α-Al2O3 in R-3c, C on Al's site next to Zr on Al's site, charge +1, spin 1/2, about C3 symmetry, nucleus: Al with 6 O at 1.82 to 2.14 Å, 3.19 Å from the atom with the most spin, mean of 3 alike by HSE06 (remark: this charge is never the stable one) -> ²⁷Al C_Q 5.28 MHz, quadrupole asymmetry parameter 0.20, integrated spin magnetization in the atom's Voronoi volume 0.006 electrons, s-projected spin magnetization within the atom's PAW sphere 0.001 electrons, p-orbital spin population in the atom's PAW sphere 0.002 electrons, d-orbital spin population in the atom's PAW sphere 0.001 electrons
aluminium nitride (AlN), vacancy-Si pair (V_Al–Si_Al), charge -1, spin 1/2, about C1 symmetry, nucleus: Al with 4 N at 1.87 to 1.90 Å, 1.87 Å from the atom with the most spin, the lower in isotropic coupling's size of 2 such by r²SCAN on HSE06 geometries -> ²⁷Al C_Q 3.53 MHz, integrated spin magnetization in the atom's Voronoi volume -0.001 electrons